We ran r2SCAN+D3(BJ)-ATM on a neutral In vacancy (site 3 of 6) in In6AlP6Sb [R3m] (42-atom cell, from the pure elements) (remark: doubtful: it includes the strain energy of another functional's geometry) and found that its formation energy E_f is 1.51 eV.

We ran PET-OMAD-S (machine-learned potential) on a neutral scandium monovacancy in cubic Sc3TlB [#221] (35-atom supercell, elemental reference states) and found that its formation energy E_f is 3.70 eV.